{"formula": "Ta4MoOSe9", "sg": "R3m", "xc": "r2SCAN+rVV10", "field gradient Vzz (Mo) [×10²¹ V/m²]": -7.80, "field gradient's asymmetry (Mo)": 0.00, "quadrupole coupling size (Mo) [MHz]": 4.15, "highest NQR line (Mo) [MHz]": 1.24, "field gradient Vzz (O) [×10²¹ V/m²]": -5.32, "field gradient's asymmetry (O)": 0.00}
{"formula": "Na(O2)4", "sg": "R-3m", "xc": "DFT (r2SCAN)", "nearest neighbours (O–O) [Å]": 1.20, "nearest neighbours (Na–O) [Å]": 2.38}
{"formula": "calcium iridium phosphide Ca2IrP2", "sg": "C2/m", "xc": "DFT (r2SCAN)", "states at Fermi level with spin-orbit coupling [per eV per atom]": 0.36, "cohesive energy with spin-orbit coupling [eV/atom]": 4.56}
{"formula": "C14H19BO4", "sg": "P2_1", "xc": "r2SCAN+rVV10", "energy above hull [meV/atom]": 155, "cohesive energy [eV/atom]": 4.82, "density [g/cm³]": 1.31}
{"formula": "strontium nickel rhodium phosphide SrNiRhP2", "sg": "I-4m2", "xc": "DFT (r2SCAN)", "mean Bader basin volume (Sr) [Å³]": 18.4, "mean Bader basin volume (Ni) [Å³]": 12.3, "mean Bader basin volume (Rh) [Å³]": 17.3, "mean Bader basin volume (P) [Å³]": 20.5}
{"formula": "ZnGa intermetallic", "sg": "P4/mmm", "xc": "DFT (r2SCAN)", "energy of formation [eV/atom]": 0.1}
{"formula": "Zr2Ru5InB2", "sg": "P4/mbm", "xc": "DFT (r2SCAN)", "reflectance (450 nm) [%]": 50, "reflectance (550 nm) [%]": 48, "reflectance (633 nm) [%]": 50, "reflectance (650 nm) [%]": 49}
{"formula": "Zr2TaMo3 intermetallic", "sg": "R-3m", "xc": "DFT (r2SCAN)", "field gradient Vzz (Zr) [×10²¹ V/m²]": 0.88, "field gradient's asymmetry (Zr)": 0.00, "quadrupole coupling size (Zr) [MHz]": 3.73, "highest NQR line (Zr) [MHz]": 1.12, "field gradient Vzz (Ta) [×10²¹ V/m²]": -5.81, "field gradient's asymmetry (Ta)": 0.00}
{"formula": "Ni(NO3)2·4H2O", "sg": "P-1", "xc": "r2SCAN+U+rVV10", "shear modulus [GPa]": 13.9, "Young's modulus [GPa]": 36.5, "Poisson ratio": 0.31, "density [g/cm³]": 2.36, "hydrostatic bulk modulus [GPa]": 28.7, "universal anisotropy index": 1.6}
{"formula": "lithium erbium antimonide Li3ErSb2", "sg": "P-3m1", "xc": "DFT (r2SCAN)", "wavelength (dip in reflectance) [nm]": 460, "reflectance (dip in reflectance) [%]": 37}
{"formula": "Pb5HfTi4O15", "sg": "Cm", "xc": "DFT (r2SCAN)", "volume [Å³/atom]": 13}
{"formula": "silver indium bromide AgInBr4", "sg": "P-42c", "xc": "r2SCAN+rVV10", "hole mass (in the ab plane) [m_e]": 2.4, "hole mass (along c) [m_e]": 2.9}